When germanium on the sulfur site in ordered ZnSe0.25S0.75 [P-43m, no. 215] (ordered alloy) is calculated with r2SCAN, the Q_Bader(Ge), q = +4 is 0.86 e, the Q_Bader(Ge), q = 0 is -0.35 e, the Q_Bader(Ge), q = -1 is -0.48 e and the Q_Bader(Ge), q = -2 is -0.56 e.